Computed values

According to r²SCAN, GeMoO$_4$(310) in I4$_1$md has a specific surface energy of 1.05 J/m².
When Si (diamond, Fd-3m) is measured, the smallest direct gap is 3.4 eV (approximate). According to HSE, hexagonal diamond Si has a calculated smallest direct gap of 1.70 eV.
At the r²SCAN level, Li$_4$Ho$_3$Sn$_4$(011) in Immm shows a r2SCAN-calculated energy of nondissociative adsorption of CH$_4$ of -0.27 eV.
At the revTPSS level, La5RhGa2 in Pbam shows a calculated density of 6.83 g/cm3 and a density of states at the Fermi energy of 0.88 per eV per atom.
At the r²SCAN level, CaDyZn$_{17}$ in R3m shows an average energy of a set of vacancies of 0.88 eV.
At the r²SCAN level, MgHf$_3$N$_4$ in I4/mmm shows a shear modulus G of 189 GPa and an E-modulus of 455 GPa.
At the r²SCAN+rVV10 level, AgCd$_2$InS$_4$ in Pmn2$_1$ shows a calculated density of 4.85 g/cm3, an E$_{hull}$ (compound itself excluded from the hull) of 4 meV atom⁻¹ and a cohesive energy (E$_{coh}$) of 3.27 eV atom⁻¹.
According to the study of a defect in HSE06 (with r²SCAN+rVV10's lattice and size correction), interstitial Cl in Cu2CdGeTe2Se2 in C2 has a HSE06 donor charge transition level below the conduction band minimum of 0.37 eV, a HSE06 defect acceptor level above the VBM of 0.54 eV and a deepest defect transition level measured from the nearer of the VBM and CBM (HSE06) of 0.37 eV.
At the r²SCAN level, Th$_2$NiRu in P2$_1$/m shows an E$_f$ of -0.50 eV atom⁻¹.
According to r²SCAN+rVV10, Sn$_4$TeSe$_3$ in Pmn2$_1$ has a volume of 29.2 Å³/atom.
According to r²SCAN+rVV10, CsAgTe in Pmma has a magnetization M of 0.00 μB per atom.
At the r²SCAN level, La4Ge7 in C2221 shows a shear modulus G of 35 GPa and an E-modulus of 90 GPa.
At the r²SCAN level, In$_3$AsP$_2$ in Cc shows a shear modulus G of 32 GPa and an E-modulus of 83 GPa.
According to r²SCAN, La$_3$Pd$_7$Ge$_4$(20$\bar{1}$) in C2/m (remark: on the Pd side of (20−1), S next to La, H to La and Pd) has an energy of dissociatively adsorbed H$_2$S with adjacent fragments, using the r²SCAN functional of -2.14 eV.
According to r²SCAN+rVV10, Ti$_5$B$_6$ in Cmmm (spin-unpolarized) has a calculated density of 4.61 g/cm3, a cohesive energy (E$_{coh}$) of 6.64 eV atom⁻¹ and a density of states at the Fermi energy of 0.352 per eV per atom.
According to r²SCAN+rVV10, GeAs$_4$Se$_8$ in F$\bar{4}$3m has an E$_f$ of -0.13 eV atom⁻¹.
According to GGA-PBEsol, Mn$_{16}$Rh$_{15}$AgSi$_{16}$ in Cm has an E$_f$ of -0.50 eV atom⁻¹.
At the r²SCAN level, Fe$_2$Ni$_3$ in P4/mmm shows an E$_f$ of -0.11 eV atom⁻¹.
At the r²SCAN level, full-Heusler Ni2HfSn in Fm-3m shows an E$_f$ of -0.47 eV atom⁻¹.
At the r²SCAN level, Sc$_2$InS$_4$ in C2/m shows an E$_f$ of -1.71 eV atom⁻¹.
At the HSE level, zircon-type YAsO$_4$ shows a static relative permittivity of 9.3.
At the HSE level, Ag2MgSiSe4 in I-42m shows a magnetization M of 0.00 μB per atom.
According to r²SCAN, Ca3Al2P4 in C2/c has a volume of 22.3 Å³/atom.
According to r²SCAN, RhAlSi(100) in P2$_1$/m has a specific surface energy of 1.07 J/m².